Calculations on monoclinic (P21/c) ZrO2 with Sb on 12.5% of the cation sites and compensating vacancies on 3.12% of the O sites (stress-free, one quasi-random Zr28Sb4O62 cell) with PBEsol (remark: not checked against measurements) yield a shortest axis of the pseudocubic unit cell of 5.169 Å, a second-longest pseudocubic lattice parameter of 5.196 Å and a maximum pseudocubic lattice parameter of 5.381 Å.
With r2SCAN+rVV10, we obtain for P42/nmc tetragonal Hf₀.₅Zr₀.₅O₂, Y on 6.25% of cation sites, compensating O vacancies on 1.56% of O sites (clamped to the polar phase's (111) plane at +1% biaxial strain, in its own lowest orientation, one quasi-random Hf15Zr15Y2O63 cell) (remark: not checked against measurements; the tetragonal cell is distorted, and is tetragonal only on average) a shortest axis of the pseudocubic unit cell of 5.093 Å, a second-longest pseudocubic lattice parameter of 5.104 Å and a maximum pseudocubic lattice parameter of 5.204 Å.